We ran DFT (r2SCAN) on MgZn2Ga in Cmcm, orthorhombic and found that its CIELAB lightness is 88, its CIELAB red-green coordinate a* is 0.00, its color parameter b* is -4 and its C* value in CIELAB color space is 4.
We ran DFT (r2SCAN) on Ca3Ni4Ga2 in C2/m, monoclinic and found that its CIELAB lightness is 78, its CIELAB red-green coordinate a* is 3, its color parameter b* is 1 and its C* value in CIELAB color space is 3.
When Sr2PtAu3Ge4 in P-4m2, tetragonal is calculated with DFT (r2SCAN), the CIELAB lightness is 78, the CIELAB red-green coordinate a* is -2, the color parameter b* is 6 and the C* value in CIELAB color space is 6.
We ran DFT (r2SCAN) on TiIrCuGa in F-43m, cubic and found that its CIELAB lightness is 77, its CIELAB red-green coordinate a* is 2, its color parameter b* is 6 and its C* value in CIELAB color space is 6.
When MgNi6ZnN2 in Fm-3m, cubic is calculated with DFT (r2SCAN), the CIELAB lightness is 66, the CIELAB red-green coordinate a* is 12, the color parameter b* is -7 and the C* value in CIELAB color space is 14.
We ran DFT (r2SCAN) on YHfCu6 in Pmm2, orthorhombic and found that its CIELAB lightness is 78, its CIELAB red-green coordinate a* is 2, its color parameter b* is 6 and its C* value in CIELAB color space is 6.
When BaSr2RhIn in P4/mmm, tetragonal is calculated with DFT (r2SCAN), the CIELAB lightness is 71, the CIELAB red-green coordinate a* is 1, the color parameter b* is 6 and the C* value in CIELAB color space is 6.
When TiV2C in Cmcm, orthorhombic is calculated with DFT (r2SCAN), the CIELAB lightness is 77, the CIELAB red-green coordinate a* is 1, the color parameter b* is -1 and the C* value in CIELAB color space is 1.
We ran DFT (r2SCAN) on Ti2C in Pnma and found that its CIELAB lightness is 69, its CIELAB red-green coordinate a* is 3, its color parameter b* is -3 and its C* value in CIELAB color space is 4.
We ran DFT (r2SCAN) on Ba3Cu2Ga9 in Immm, orthorhombic and found that its CIELAB lightness is 82, its CIELAB red-green coordinate a* is 1, its color parameter b* is 0.00 and its C* value in CIELAB color space is 1.
We ran r2SCAN+rVV10 on Ca2GaGeAs in P2_1/m, monoclinic and found that its CIELAB lightness is 69, its CIELAB red-green coordinate a* is 3, its color parameter b* is -2 and its C* value in CIELAB color space is 4.
When LaRhAl3 in I4mm, tetragonal is calculated with DFT (r2SCAN), the CIELAB lightness is 78, the CIELAB red-green coordinate a* is 1, the color parameter b* is 4 and the C* value in CIELAB color space is 4.
We ran DFT (r2SCAN) on ZrTi2Mn in Immm, orthorhombic and found that its CIELAB lightness is 81, its CIELAB red-green coordinate a* is 0.00, its color parameter b* is 0.00 and its C* value in CIELAB color space is 0.00.
When MnGa in I41/amd is calculated with DFT (r2SCAN), the CIELAB lightness is 79, the CIELAB red-green coordinate a* is 1, the color parameter b* is 5 and the C* value in CIELAB color space is 5.
When Sr3WN3 in P63/m is calculated with DFT (r2SCAN), the CIELAB lightness is 56, the CIELAB red-green coordinate a* is -3, the color parameter b* is -3 and the C* value in CIELAB color space is 4.
We ran DFT (r2SCAN) on Mg3Pd3AgZn2 in P-62m, hexagonal and found that its CIELAB lightness is 86, its CIELAB red-green coordinate a* is -1, its color parameter b* is 8 and its C* value in CIELAB color space is 8.
We ran DFT (r2SCAN) on LaTiRh2Al in I-4m2, tetragonal and found that its CIELAB lightness is 77, its CIELAB red-green coordinate a* is 0.00, its color parameter b* is -5 and its C* value in CIELAB color space is 5.
When Y3Rh7Ge4 in C2/m is calculated with DFT (r2SCAN), the CIELAB lightness is 80, the CIELAB red-green coordinate a* is -1, the color parameter b* is 3 and the C* value in CIELAB color space is 3.
When Ta4WMo5 in P4/mmm is calculated with DFT (r2SCAN), the CIELAB lightness is 77, the CIELAB red-green coordinate a* is 3, the color parameter b* is 1 and the C* value in CIELAB color space is 3.
We ran r2SCAN+rVV10 on La4PdTe3 in Cmmm, orthorhombic and found that its CIELAB lightness is 57, its CIELAB red-green coordinate a* is -4, its color parameter b* is 0.00 and its C* value in CIELAB color space is 4.
When RhCuZnGa in Pmmm, orthorhombic is calculated with DFT (r2SCAN), the CIELAB lightness is 69, the CIELAB red-green coordinate a* is 14, the color parameter b* is -1 and the C* value in CIELAB color space is 14.
We ran DFT (r2SCAN) on Cu2ZnSbS4 in I-42m, tetragonal and found that its CIELAB lightness is 60, its CIELAB red-green coordinate a* is 3, its color parameter b* is -1 and its C* value in CIELAB color space is 3.
We ran DFT (r2SCAN) on Hf4PtGe in P4/mcc, tetragonal and found that its CIELAB lightness is 77, its CIELAB red-green coordinate a* is 0.00, its color parameter b* is 3 and its C* value in CIELAB color space is 3.
We ran DFT (r2SCAN) on Pd5AlSn in P4/mmm, tetragonal and found that its CIELAB lightness is 81, its CIELAB red-green coordinate a* is 1, its color parameter b* is 3 and its C* value in CIELAB color space is 4.
When ZrTi in Pmma, orthorhombic is calculated with DFT (r2SCAN), the CIELAB lightness is 83, the CIELAB red-green coordinate a* is -3, the color parameter b* is 2 and the C* value in CIELAB color space is 3.
When BaPdPtAl in R3m, rhombohedral is calculated with DFT (r2SCAN), the CIELAB lightness is 77, the CIELAB red-green coordinate a* is 1, the color parameter b* is 9 and the C* value in CIELAB color space is 9.
We ran DFT (r2SCAN) on MgPd5Au2 in Pbam, orthorhombic and found that its CIELAB lightness is 82, its CIELAB red-green coordinate a* is 1, its color parameter b* is 5 and its C* value in CIELAB color space is 5.
When MgGa5 in Cm, monoclinic is calculated with DFT (r2SCAN), the CIELAB lightness is 96, the CIELAB red-green coordinate a* is 0.00, the color parameter b* is -1 and the C* value in CIELAB color space is 1.
When Au3Zn8 in C2/m is calculated with DFT (r2SCAN), the CIELAB lightness is 91, the CIELAB red-green coordinate a* is -1, the color parameter b* is 3 and the C* value in CIELAB color space is 3.
We ran DFT (r2SCAN) on BaPdSnSi2 in I4mm, tetragonal and found that its CIELAB lightness is 77, its CIELAB red-green coordinate a* is -2, its color parameter b* is -2 and its C* value in CIELAB color space is 3.
We ran DFT (r2SCAN) on V2Co9Ni in P4/mmm, tetragonal and found that its CIELAB lightness is 84, its CIELAB red-green coordinate a* is 3, its color parameter b* is -1 and its C* value in CIELAB color space is 3.
When SrPdCu2Ga4 in R-3m, rhombohedral is calculated with DFT (r2SCAN), the CIELAB lightness is 79, the CIELAB red-green coordinate a* is 4, the color parameter b* is 9 and the C* value in CIELAB color space is 10.